## CuPdS3Sb (P212121)
r2SCAN meta-GGA results
average QTAIM charge of Cu: 0.57 e
average QTAIM charge of Pd: 0.32 e
average QTAIM charge of Sb: 1.18 e
average QTAIM charge of S: -0.69 e

## Mo2TeS3 (P3m1)
r2SCAN+rVV10 results
energy offset between the first and second valence bands: 0.69 eV

## C6Cl3Gd5 (C2/m)
r2SCAN meta-GGA results
plasma energy ħω_p: 2.27 eV
rms Fermi velocity ⟨v_F²⟩^(1/2): 3.92 ×10⁵ m/s
figure of merit ρ0λ: 40.5 ×10⁻¹⁶ Ω m²
lowest Drude plasma frequency: 1.54 eV
maximum plasma frequency: 2.58 eV
ρλ along the most favorable axis: 31.8 ×10⁻¹⁶ Ω m²

## Ca3Cu2In7 (R-3m)
r2SCAN meta-GGA results
Cu 3d orbital occupancy per atom: 9.8
Cu 3d-band center vs. EF (occupied states): -3.22 eV
In 5s orbital occupancy per atom: 1.2
In 5s-band center vs. EF (occupied states): -5.67 eV
In 5p orbital occupancy per atom: 2.5
In 5p-band center vs. EF (occupied states): -2.96 eV

## K3LuO8V2 (P-3m1)
r2SCAN meta-GGA results
bulk modulus divided by modulus of rigidity: 1.77
longitudinal sound velocity vL: 4.83 km/s
shear wave velocity: 2.74 km/s
average sound velocity: 3.05 km/s
Debye temperature (ΘD): 360 K
lower limit of lattice thermal conductivity: 0.91 W/(m K)

## LaPd2Bi (Pmmn)
r2SCAN meta-GGA results
ρ: 10.1 g/cc

## La4FeSn (P-1)
r2SCAN meta-GGA results
absolute value of the spin moment μS at the Fe site (SOC included): 2.63 Bohr magnetons

## AuI4O12Tl (C2)
r2SCAN meta-GGA results
average QTAIM charge of Tl: 0.86 e
average QTAIM charge of Au: 1.27 e
average QTAIM charge of I: 2.68 e
average QTAIM charge of O: -1.07 e